Simulation summary

formula; space group; case; method; remark; result
trigonal IrLiSe2; P-3m1; -; TPSSh; -; calculated smallest direct gap 1.590 eV
rhombohedral Ga4InP3Sb2; R3m; biaxially strained by +1.5% in the (0001) plane; PET-OMAD-S+D3(BJ) (machine-learned potential); -; "energy relative to the unstrained cell 4.341 meV/atom; mean in-plane stress, positive in tension 1.910 GPa"
orthorhombic GeSi7; Cmm2; lattice parameters set to SnSi7 values; HSE06; -; calculated band gap 0.58 eV
YPt3B2; P6/mmm; -; r2SCAN+SOC; -; volume 14.0 Å³ per atom
Y3PdZn2; P-3m1; -; PBEsol; without LO-TO splitting; top optical phonon 174 cm⁻¹
rhombohedral Ag2CuSr3As3; R32; -; PET-OMat-S (machine-learned potential); -; volume 25.0 Å³ per atom
inverse spinel MgGa2O4; Imma; -; MN12-SX; -; calculated smallest direct gap 4.779 eV
triclinic Mg6SO3Se2; P1; -; r2SCAN+D3(BJ)-ATM; -; calculated smallest direct gap 2.438 eV